{"compound": "InAlP2, P-4m2 phase, with 3.12% of P replaced by O (6.8 × 10^20 cm^-3)", "system": "neutral dopants arranged periodically in an ordered alloy, fixed undoped r2SCAN cell, without spin-orbit interaction", "method": "LAK on r2SCAN geometries", "remark": "not checked against measurements", "O character at the bottom of the conduction band [%]": 0.7, "spin splitting at the bottom of the conduction band (E_minority − E_majority) [eV]": 0.011}